Simulation summary

hybrid DFT (HSE06) predicts that a substitutional palladium impurity at the aluminum site in 2H-aluminum nitride (charge -2, spin 1/2, about Cs symmetry, nucleus: Pd with 4 N at 2.15 to 2.31 Å, part of the defect and with the most spin) (remark: transition-metal guests' couplings missed their lab check; the orbital term is left out, and may be large) has an isotropic hyperfine constant a_iso of palladium-105 of 79.5 MHz and a dipolar ¹⁰⁵Pd hyperfine coupling constant T (A∥ = A_iso + 2T) of -39.2 MHz. DD-PBE0 on HSE06 geometries predicts that a substitutional palladium impurity at the zirconium site in baddeleyite (zirconium dioxide) (charge -3, spin 1/2, about C1 symmetry, nucleus: Pd with 4 O at 2.09 to 2.26 Å, part of the defect and with the most spin) (remark: transition-metal guests' couplings missed their lab check; the orbital term is left out, and may be large) has an isotropic hyperfine constant a_iso of palladium-105 of 134 MHz and a dipolar ¹⁰⁵Pd hyperfine coupling constant T (A∥ = A_iso + 2T) of 43.2 MHz. DD-PBE0 on HSE06 geometries predicts that a substitutional palladium impurity at the gallium site in wurtzite gallium(III) nitride (charge -1, spin 1, about Cs symmetry, nucleus: Pd with 4 N at 2.14 to 2.16 Å, part of the defect and with the most spin) (remark: transition-metal guests' couplings missed their lab check; the orbital term is left out, and may be large) has an isotropic hyperfine constant a_iso of palladium-105 of 66.2 MHz and a dipolar ¹⁰⁵Pd hyperfine coupling constant T (A∥ = A_iso + 2T) of -11.6 MHz.